## SnHfSe4 in P-3m1, #164, superlattice with a 2 + 2 repeat
r2SCAN+D3(BJ) results
volume: 25.8 Å³/atom

## W3Ta5 in P4/mmm, #123
r2SCAN+SOC results
density of states within about 0.2 eV of the Fermi level: 0.888 states/eV per atom

## RuFeSi2 in P4/mmm, #123
r2SCAN results
density: 7.736 g/cm³
mean distance to the nearest neighbour: 2.458 Å
mean distance from Fe to its 8 nearest neighbours: 2.458 Å
mean distance from Ru to its 8 nearest neighbours: 2.458 Å

## Ga2B2AsBi3 in C2, #5
PET-OMAD-S (machine-learned potential) results
volume: 23.2 Å³/atom

## H3S2 in P1, #1, under 1.5 GPa pressure
HSE06+D3 results
lowest optical phonon at the zone centre (negative if imaginary): 53.44 cm⁻¹

## GaScIn2N4 in R3m, #160
PBEsol results
remark: without LO-TO splitting
highest zone-center phonon: 604 cm-1

## PtRhIrTi in Pmmm, #47, -1.5% uniaxial deformation along [100]
PET-OMAD-S (machine-learned potential) results
energy relative to the unstrained cell: 3.095 meV/atom
uniaxial stress, positive in tension: -4.627 GPa

## WV2TiN4 in P3m1, #156, fixed TiTa2WN4 cell
rev-vdW-DF2 results
density of states within about 0.2 eV of the Fermi level: 0.341 states/eV per atom

## V2Pd in Fmmm
HSE06 results
density of states within about 0.2 eV of the Fermi level: 0.739 states/eV per atom
mean Fermi velocity: 4.453 10⁵ m/s

## Cr2MoVN4 in P3m1, +1.6% biaxial strain in the (0001) plane
PBEsol results
density of states within about 0.2 eV of the Fermi level: 0.553 states/eV per atom
energy relative to the unstrained cell: 9.713 meV/atom
mean in-plane stress, positive in tension: 11.17 GPa

## Ru2LaAsP in I4mm, #107
WC results
density of states within about 0.2 eV of the Fermi level: 0.557 states/eV per atom

## GaMnGe in P4/nmm, #129, ε_biax = -3.6% in the (100) plane, all other strains zero
r2SCAN results
lowest optical phonon at the zone centre (negative if imaginary): 91.35 cm⁻¹

## Ga3SeP2 in Immm, #71
PBEsol+U+SOC results
density of states within about 0.2 eV of the Fermi level: 0.305 states/eV per atom

## InGa3PBi3 in P3m1, #156
PET-OMAD-S (machine-learned potential) results
formation energy: 0.06 eV/atom

## Ba4PI4Br in C2/m, -1.6% biaxial strain in the (100) plane
PET-OMat-S (machine-learned potential) results
volume: 46.9 Å³/atom

## Mg4SnC2Sb in P-6m2
r2SCAN results
density of states within about 0.2 eV of the Fermi level: 0.672 states/eV per atom